First-principles data

Calculations on Ni3Cu2 (R-3m, No. 166) with DFT (r2SCAN) yield a ⟨q_Bader⟩(Ni) of -0.02 e and a ⟨q_Bader⟩(Cu) of 0.03 e.